Simulation summary

tetragonal Au3Zn (space group P4/mmm, no. 123) was studied in r2SCAN+SOC, where its enthalpy of formation equals -0.12 eV atom⁻¹. Pb2CdI6 (space group P-31m) (-2.25% biaxial strain in the (0001) plane) was studied in HSE06+D3 (remark: without LO-TO splitting), where its top zone-centre optical mode equals 125 cm^-1. CdPb3SSeTe2 (space group Cm) was studied in DFT (LDA), where its enthalpy of formation equals -0.40 eV atom⁻¹. Within DFT-PBEsol, rhombohedral Au2Nb3Ti3 (space group R32, no. 155) is found to have a minimum optical phonon frequency ω_min at the Γ point (imaginary modes negative) of 89.24 cm^-1, a phonon resistivity ρph perpendicular to c at T = 300 K of 61.11 μΩ cm, a phonon-limited resistivity along the c axis at 300 K of 66.40 μΩ cm, a λ of 0.307 and an electron MFP at 300 K of 5.276 nm. Within r2SCAN+SOC, Au2In3Sb (space group P-4m2) is found to have an enthalpy of formation of -0.22 eV atom⁻¹. ZnSnO3 (space group Amm2) was studied in DFT-r2SCAN, where its conduction-band effective mass equals 0.26 m_e. Within DFT-r2SCAN, tetragonal HfNTa2 (space group P4/nmm, no. 129) (at 6 GPa) is found to have a minimum optical phonon frequency ω_min at the Γ point (imaginary modes negative) of 75.55 cm^-1. Within PET-OMat-S (machine-learned potential), gurimite (Ba3O8V2) (-1.5% biaxial strain in the (0001) plane, other dimensions held) is found to have an energy relative to the unstrained structure of 3.433 meV/atom and a mean in-plane stress (negative in compression) of -2.267 GPa.